{"formula": "double perovskite Sr2DyNbO6", "case": "substitutional La on the Sr site (LaSr)", "xc": "r2SCAN with HSE06 band edges", "remark": "further charges may be stable", "zero-phonon energy for hole capture at a centre of charge 0 [eV]": 4.33, "dFC (hole capture, initial charge state 0) [eV]": 0.89, "mean energy of the phonons coupled to hole capture by a centre of charge 0 [meV]": 77, "lower bound on the HR factor for hole capture at charge 0": 11.7, "classical energy barrier for hole capture by multiphonon emission at charge 0 [eV]": 3.30, "luminescence band maximum for radiative capture of a hole by the defect with charge 0 [eV]": 3.43}